Within LDA on r2SCAN+rVV10 geometries, a free-standing (011) slab of polar orthorhombic (Pca21) Hf0.5Zr0.5O2 with 8 cation layers (polar axis along c, alternating Hf and Zr planes, 3 H2O adsorbed per 37 Å² surface cell on each side) (remark: not checked against measurements; includes the effect of the field from its faces' net charge) is found to have a surface excess energy per unit area relative to the parent crystal and gaseous H2O at 0 K, averaged over both sides of -0.350 J m-2 and an E_rel w.r.t. monoclinic P21/c bulk and H2O(g) at 0 K of -59.1 meV per cation.

Within one-shot HSE06 on r2SCAN+rVV10 orbitals and geometries, a free-standing (001) slab of polar orthorhombic (Pca21) ZrO2 with 6 cation layers (polar axis c, with 1 × (O added as a peroxide) on each face per 27 Å² cell, faces named by its polarization as cut) (remark: not checked against measurements; the film left that phase as it relaxed, and what it became depends on the search) is found to have a surface excess energy per unit area relative to the parent crystal and gaseous O2 at 0 K, averaged over both sides of 1.502 J m-2 and an E_rel w.r.t. monoclinic P21/c bulk and O2(g) at 0 K of 479.4 meV per cation.

Within r2SCAN+rVV10, a freestanding (110)-oriented cubic Fm-3m HfO2 thin film with a thickness of 8 cation layers (clean surface) (remark: not checked against measurements; the film left that phase as it relaxed, and what it became depends on the search) is found to have a surface excess energy per unit area relative to the parent crystal, averaged over both sides of 1.648 J m-2, a ΔE vs. bulk monoclinic (P21/c) of 665.0 meV per cation and an unsigned vacuum potential jump ΔV_vac between opposite faces of 0.00 eV.